compound	symmetry	system	functional	remark	result
ditellurium pentoxide (Te2O5)	P2_1, monoclinic	(001) facet, terminated by O over Te, from the bulk band edges	r²SCAN	-	IP 7.65 eV
DyMoO4Cl	C2/m, monoclinic	(001) facet, terminated by O over Mo	r²SCAN	4f levels left out	isotropic surface stress f (tensile positive) 1.0 N/m
ordered Mg0.25Cd0.75Te	Amm2, orthorhombic	V(Cd), position 2a, x/a = 0, y/b = 0, z/c = 0.5	r2SCAN+rVV10 with HSE06 band edges	further charges may be stable	no-phonon line energy for electron trapping by the defect in charge state -1 1.10 eV; Franck-Condon shift d_FC for capture of an electron by a center of charge -1 0.33 eV; mean phonon energy ħω for electron capture at q = -1 11 meV; lower-bound Huang-Rhys factor for capture of an electron by the defect with charge -1 31.3; classical barrier height E_b for radiationless electron capture at defect charge -1 0.45 eV; E_em (radiative e⁻ capture, initial charge -1) 0.77 eV
SrTi2O5	C2, monoclinic	(001) facet, terminated by a half-occupied layer of Sr over O	r²SCAN	-	mean E_surf 0.82 J m-2; mean direction-averaged surface stress (tensile positive) 1.5 N/m
chalcopyrite copper gallium diselenide	-	Se(i)	r2SCAN with HSE06 band edges	-	emission bandwidth at 300 K for electron capture by a center of charge +1 0.22 eV
strontium imide (SrNH)	Pnma, orthorhombic	Na(Sr)	r2SCAN with HSE06 band edges	further charges may be stable	(+/-) defect level above the top of the valence band 0.33 eV; (+/-) defect level below the bottom of the conduction band 2.85 eV
PuNi3-type YIr3	-	(10-11) facet, terminated by a half-occupied layer of Y over Ir	r²SCAN	-	isotropic surface stress f (tensile positive) 3.1 N/m
SrZnPdF6	P312, trigonal	(10-11) facet, terminated by F over F and Zn, from the bulk band edges	HSE	-	IP 8.15 eV
m-hafnium oxide	-	Lu(Hf)–Lu(Hf) complex	HSE	the host may rearrange around Lu_Hf–Lu_Hf(+1); a lower state of Lu_Hf–Lu_Hf(+1) may be missing; shallow levels aren't counted	most positive stable charge state 1 e
stannite-type Cu2HgSnTe4	-	(001) facet, terminated by a half-occupied layer of Cu over 2 Te	r2SCAN+rVV10	-	isotropic surface stress f (tensile positive) 0.1 N/m
Mg3HgTe4	P-43m	Mg on Hg's site, in the growth that favours it most	r2SCAN+rVV10 with HSE06 band edges	-	E_f(q = +2, E_F = E_VBM) 0.90 eV; E_f(q = 0, E_F = E_VBM) -0.05 eV
Bi2CuSbO6	P2_1/c, monoclinic	N(O), 4e site (0.36, 0.05, 0.23)	r2SCAN with HSE06 band edges	further charges may be stable	emission bandwidth at 300 K for electron capture by a center of charge 0 0.44 eV
vanadium pentoxide (V2O5)	C2/m, monoclinic	Cl(O), 4i site at (0.15, 0, 0.48)	r2SCAN+rVV10 with HSE06 band edges	further charges may be stable	number of unpaired electrons (q = +1) 0.00; number of unpaired electrons (q = 0) 1
Cu2UO2(PO4)2	C2/m, monoclinic	neutral V(P), under phosphorus-rich conditions	r²SCAN	-	ΔE_f 12.29 eV
Ag2BiSbSe4	Imma, orthorhombic	Pr(Bi), defect formation energy minimized over growth conditions	r2SCAN with HSE06 band edges	-	E_form (E_F at midgap) 0.22 eV
copper germanate (CuGeO3)	P2_1/c, monoclinic	(10-2) facet, terminated by O over CuGeO, from the bulk band edges	r²SCAN	-	IP 6.68 eV